{"formula": "polar o-HfO2 co-doped on the cation sublattice with Sr (3.12%) and Mo (3.12%)", "case": "stress-free, one quasi-random Hf30SrMoO64 cell, uniform polarization reversal with the polar and spacer layers swapping roles", "xc": "r2SCAN+rVV10", "average relative displacement of anions and cations on polarization reversal [Å]": 0.568, "effective charge per anion over the polarisation reversal path [e]": -1.95}
{"formula": "barium-doped Hf0.5Zr0.5O2 in the polar Pca2_1 phase, Ba on 3.12% of cation sites with compensating V_O on 1.56% of O sites", "case": "(111) film at 0% biaxial strain, one quasi-random Zr16Hf15BaO63 cell, uniform polarization reversal with the polar and spacer layers swapping roles", "xc": "r2SCAN+rVV10", "average relative displacement of anions and cations on polarization reversal [Å]": 0.540, "effective charge per anion over the polarisation reversal path [e]": -1.96}